Calculated properties

| Formula | Space group | Method | Result |
|---|---|---|---|
| ordered Na2.5Li1.5TiS4 | #15 | HSE06 hybrid DFT | calculated min. direct gap 3.47 eV; calculated band-gap energy (incl. SOC) 3.37 eV |
| AgGeNbO5 | C2/c | HSE06 hybrid DFT | calculated min. direct gap 3.39 eV; calculated band-gap energy (incl. SOC) 3.22 eV |
| MnSnF4 | #2 | HSE06 hybrid DFT | calculated min. direct gap 4.29 eV; calculated band-gap energy (incl. SOC) 4.27 eV |
| cesium tetrachlorochromate(II) (Cs2CrCl4) | #64 | HSE06 hybrid DFT | calculated min. direct gap 3.22 eV |